With GGA-PBE, we obtain for Fe₂LaRh₂ [I4/mmm] a crystallographic density Dx of 8.26 g cm⁻³, a decomposition energy ΔEd (compound minus competing phases) of 228 meV per atom, a cohesive energy of the solid of 5.28 eV per atom and a density of states at the Fermi energy of 0.83 per eV per atom.
Calculations on CMo₃ [R-3c] with r2SCAN meta-GGA yield a total magnetic moment per atom of 0.00 Bohr magnetons per atom.